compound; symmetry; system; functional; remark; lowest stable charge state [e]
α-As2Te3; C2/m; interstitial Si; DD-RSH-CAM; "a lower state may be missing; the guest may have taken a host atom's site; a further charge may be stable; this method missed its lab check"; 0.00